Computed values

Crystal; Symmetry; Case; Method; Work function [eV]; experimental value
nickel monosilicide (100) surface; Pmmn; 5.9 Å thick film; DFT-PBEsol; 4.99; NiSi (Pnma): work function = 4.84 eV